InPS4 [I-4] | r²SCAN | Fröhlich polaron constant α of conduction electrons 1.16 | electron polaron binding energy 34 meV | polaron-renormalized electron effective mass 0.53 m0 | Fröhlich α (holes) 1.70 | E_bind of the hole polaron 50 meV | polaron effective mass mp* (holes) 1.3 m0